Simulation summary

formula; case; theory; remark; result; experimental value
Fd-3m LuIr2(100) on P212121 As2O5(100); -; r²SCAN+rVV10; this method failed a lab check: work of separation; ideal work of separation 3.91 J m⁻²; -
rhodium ditelluride/monolayer hafnium disulfide contact; -; r²SCAN+rVV10 with HSE06 band edges; this method failed a lab check: a barrier's change between two contacts, against spectra; "n-type Schottky barrier 0.348 eV; p-type Schottky barrier 1.705 eV"; -
P-3m1 platinum ditelluride (0001) on top of P4_2/mnm magnesium fluoride (101); -; r²SCAN+rVV10; this method failed a lab check: work of separation; ideal work of separation 0.26 J m⁻²; -
largely disordered CrZr on amorphous ZrO2 with 7 O/nm² between them; -; DFT-r2SCAN; a learned potential made the glass; electrode work function (WF) after interface cleavage 3.515 eV; -
IrSi on InGaAs2(001); -; r²SCAN with HSE06 band edges; "this method failed a lab check: a barrier's change between two contacts on one III–V crystal; this method failed a lab check: a barrier's change between two nitrides or other such compounds on Si or Ge"; "n-type Schottky barrier 0.00 eV; p-type Schottky barrier 0.51 eV"; -
GaAs on Ge(110) with C incorporated on Ge sites at the interface; 1.46×10¹⁴ per cm²; DFT-HSE06; -; "solute segregation energy ΔE_seg referenced to a bulk-like site in Ge -0.21 eV; change in the band discontinuities (GaAs minus germanium) 0.04 eV"; -
platinum (001)/diplatinum silicide (101) (ThH2 type) interface; -; r²SCAN+rVV10; -; "ideal work of separation 3.38 J m⁻²; min(W_sep, 2γ_metal) 3.38 J m⁻²; equilibrium contact angle 69 degrees; metal–substrate distance 1.62 angstrom"; -
Pm-3m HoTl (110)/Fm-3m manganese(II) oxide (100) stack; -; r²SCAN+rVV10 with HSE06 band edges; "this method failed a lab check: a barrier's change between two metals on one substrate; 4f levels left out"; "n-type Schottky barrier 0.46 eV; p-type Schottky barrier 2.55 eV"; -
Fm-3m Co(111) on P-3m1 CaI2(0001); -; r²SCAN+rVV10; -; "shortest interatomic distance across the interface 2.99 angstrom; interface dipole Δ 1.57 eV"; -
interface of gallium arsenide with aluminum arsenide on AlAs0.8125P0.1875(001); -; HSE06 with spin–orbit coupling; -; "conduction band offset (AlAs relative to GaAs) 0.018 eV; valence band offset (GaAs relative to AlAs) 0.593 eV; computed energy gap of GaAs 1.324 eV; computed energy gap of AlAs 1.936 eV"; the interface of GaAs with AlAs: conduction band offset = 0.29 eV (AlAs's edge is the higher, 300 K), valence band offset = 0.5 eV (in size)
crystalline WZrC2/a-HfO2, interfacial oxygen 7 nm⁻²; -; r²SCAN with HSE06 band edges; "a learned potential made the glass; doubtful"; p-type Schottky barrier 3.851 eV; -
P2/c indium tantalate (11-1) on top of I-42m Ag2BaGeS4 (001); -; r²SCAN+rVV10; -; "ideal work of separation 0.66 J m⁻²; shortest interatomic distance across the interface 2.37 angstrom; interface dipole Δ 0.19 eV"; -
niobium (110)/zirconia (−111) (baddeleyite structure) interface; -; r²SCAN+rVV10; this method failed a lab check: a work of adhesion's change between two substrates; "ideal work of separation 2.00 J m⁻²; min(W_sep, 2γ_metal) 2.00 J m⁻²; equilibrium contact angle 101 degrees"; -
largely disordered CuTi/a-HfO2; -; DFT-r2SCAN; a learned potential made the glass; "electrode work function (WF) after interface cleavage 3.545 eV; work per unit area to separate the interface without relaxation 4.066 J m⁻²"; -
rhodium (111)/zirconia (111) (baddeleyite structure) interface; -; r²SCAN+rVV10; -; metal–substrate distance 1.68 angstrom; -
Fm-3m copper (110) on top of R3m potassium nitrate (11-20); -; r²SCAN+rVV10; this method failed a lab check: work of separation; ideal work of separation 0.44 J m⁻²; -
Pna2_1 lithium triborate (100) on a R-3c Ba3W2O9 (01-12) substrate; -; r²SCAN+rVV10 with HSE06 band edges; -; "valence band offset (LiB3O5 relative to Ba3W2O9) -0.05 eV; conduction band offset (LiB3O5 relative to Ba3W2O9) 3.44 eV"; -
silver (111)/calcium tungstate (112) (scheelite type) interface; -; r²SCAN+rVV10; this method failed a lab check: a work of adhesion's change between two substrates; "ideal work of separation 0.53 J m⁻²; min(W_sep, 2γ_metal) 0.53 J m⁻²; equilibrium contact angle 125 degrees"; -
6H-SiC (000-1) contacted by niobium-germanium; -; DFT-r2SCAN; -; interfacial energy per unit area (γ_int) 1.60 J m⁻²; -
diamond (110) contacted by AuIn2; -; r²SCAN with HSE06 band edges; this method failed its lab check; "n-type Schottky barrier 3.93 eV; p-type Schottky barrier 1.37 eV"; -
Pm-3m SrMg (111) on top of Pnma calcium orthogermanate (010); -; r²SCAN+rVV10; -; "shortest interatomic distance across the interface 2.00 angstrom; interface dipole Δ 1.60 eV"; -
O as an interstitial at the interface of Al(001) on Ge(001); 1.55×10¹⁴ per cm²; DFT-r2SCAN; "an idealized interface; this method failed its lab check"; "ΔE (main interface site → interstitial site in Ge interior) 2.37 eV; ΔE (interface interstitial minus main interface site) 0.00 eV; relative total energy with the impurity replacing an interfacial Al atom, main interface site as zero -0.10 eV; ΔE (main interface site → interstitial site in Al interior) 0.07 eV"; -
P-1 HZO (001) [baddeleyite (001)] on a Pnma SrCaGe (001) substrate; -; r²SCAN+rVV10 with HSE06 band edges; -; "valence band offset (HfZrO4 relative to SrCaGe) -4.07 eV; conduction band offset (HfZrO4 relative to SrCaGe) 0.44 eV"; -
P2_1/m molybdenum ditelluride (001) on top of P6_3/mmc InGaO3 (10-12); -; r²SCAN+rVV10; -; "shortest interatomic distance across the interface 2.94 angstrom; interface dipole Δ -1.11 eV"; -
Cr3Ge on 3C-SiC(001); -; r²SCAN with HSE06 band edges; this method failed its lab check; "n-type Schottky barrier 0.07 eV; p-type Schottky barrier 2.15 eV"; -
Cmcm strontium pyrotantalate (010) on top of Fm-3m magnesium germanide (110); -; r²SCAN+rVV10; -; "ideal work of separation 0.67 J m⁻²; shortest interatomic distance across the interface 2.04 angstrom; interface dipole Δ -1.75 eV"; -
Fd-3m YIr2 (111) on top of C2/c strontium dialuminate (100); -; r²SCAN+rVV10; this method failed a lab check: work of separation; ideal work of separation 2.00 J m⁻²; -
iron (110)/barium tungstate (001) (scheelite type) interface; -; r²SCAN+rVV10; this method failed a lab check: a work of adhesion's change between two substrates; "ideal work of separation 1.08 J m⁻²; min(W_sep, 2γ_metal) 1.08 J m⁻²; equilibrium contact angle 128 degrees"; -
lead (111)/monolayer indium monoselenide contact; -; r²SCAN+rVV10 with HSE06 band edges; this method failed a lab check: a barrier's change between two contacts, against spectra; "n-type Schottky barrier 0.076 eV; p-type Schottky barrier 2.336 eV"; -
Pm-3m RbHgF3 (110) on an I-42d silver indium telluride (110) substrate; -; r²SCAN+rVV10 with HSE06 band edges; -; "valence band offset (RbHgF3 relative to AgInTe2) -1.92 eV; conduction band offset (RbHgF3 relative to AgInTe2) -0.50 eV"; -
P-421c Pd4Se(001) on I4/mmm BaO2(001); -; r²SCAN+rVV10 with HSE06 band edges; this method failed a lab check: a barrier's change between two metals on one substrate; "n-type Schottky barrier 1.90 eV; p-type Schottky barrier 1.96 eV"; -
P4/mmm NbRu (110) on top of P-31m ditantalum nitride (11-2-1); -; r²SCAN+rVV10; -; "ideal work of separation 4.54 J m⁻²; shortest interatomic distance across the interface 2.16 angstrom; contact potential 0.25 eV"; -